{"compound": "SrCaNi4", "space_group": "F-43m", "method": "DFT (r2SCAN)", "volume per atom [Å^3/atom]": 15.8}
{"compound": "Bi7Ni4AsO24", "space_group": "P2/c", "method": "r²SCAN+U", "remark": "the magnetic order is undecided", "maximum atomic magnetic moment μ_max [μB]": 1.68, "μ0M [T]": 0.00, "energy of the lowest non-ferromagnetic order relative to the ferromagnetic state [meV per magnetic atom]": -11}
{"compound": "monoclinic MoO2", "space_group": "P21/c", "system": "(10-1) surface", "method": "RPBE", "ΔE_H (RPBE) [eV]": 0.10}
{"compound": "Zr8O15", "space_group": "Pmm2", "method": "DFT (r2SCAN)", "density ρ [g/cm^3]": 5.97, "energy relative to competing phases [meV atom⁻¹]": 59, "cohesive energy (E_coh) [eV atom⁻¹]": 7.44}
{"compound": "Nb4Pt4In3Ga(100)", "space_group": "P-43m", "method": "r²SCAN+rVV10", "remark": "may be polar", "surface energy [J/m^2]": 2.35}
{"compound": "Ir3Cu3Ga8", "space_group": "R-3m", "system": "ISPIN = 1", "method": "DFT (r2SCAN)", "density ρ [g/cm^3]": 10.61, "cohesive energy (E_coh) [eV atom⁻¹]": 4.22, "electronic density of states at the Fermi level N(EF) [per eV per atom]": 0.44}
{"compound": "LiNbN2", "space_group": "I-42d", "method": "DFT (r2SCAN)", "net spin moment [μB per atom]": 0.00}
{"compound": "MgGaAlSi10O24", "space_group": "P1", "method": "DFT (PBEsol)", "volume per atom [Å^3/atom]": 20.7}
{"compound": "Ti33GeSi14", "space_group": "F222", "system": "neutral missing Ti atom (v_Ti)", "method": "DFT (r2SCAN)", "change in net magnetic moment per vacancy [μB]": 0.01}
{"compound": "Ca7CdO8", "space_group": "P4/mmm", "method": "DFT (r2SCAN)", "E_form [eV atom⁻¹]": -2.98}
{"compound": "Tl2HfO3", "space_group": "Cmc2_1", "method": "DFT (r2SCAN)", "volume per atom [Å^3/atom]": 19.0}
{"compound": "MoNiB(101)", "space_group": "Pnma", "system": "ISPIN = 1", "method": "DFT (r2SCAN)", "electron work function [eV]": 4.92}
{"compound": "Rb2Y3BO4N2", "space_group": "R-3m", "method": "PBEsol, at the ground state's structure", "estimated energy separation from the Ce³⁺ 5d state to the conduction band minimum [eV]": 0.48}
{"compound": "Li3TaSe4", "space_group": "C2/c", "method": "r²SCAN+rVV10", "E_form [eV atom⁻¹]": -1.18}
{"compound": "LaRhPdP", "space_group": "Cmcm", "method": "DFT (PBEsol)", "compression modulus [GPa]": 137}
{"compound": "Ni5Tl2Ga", "space_group": "I4/mmm", "method": "DFT (r2SCAN)", "remark": "the magnetic order is undecided", "net spin moment [μB per atom]": 0.20}